At the r2SCAN meta-GGA level, the (110) surface plane of Cu2O3Si (space group Cmc2_1, #36) (14.0 Å slab) shows an ionization energy of 5.88 eV.

At the vdW-DF level, the (11-20) surface of Cd5S4Se (space group R-3m) (7.7 Å film) shows an ionization energy of 5.15 eV.

At the HSE06 hybrid DFT level, the (0001) surface plane of AgPt2Te3 (space group P-3m1, #164) (10.3 Å slab) shows an ionization energy of 4.94 eV.

According to r2SCAN+D3(BJ), the (100) surface plane of Al2Ga2InP5 (space group I-4m2, #119) (7.8 Å slab) has an ionization energy of 5.57 eV.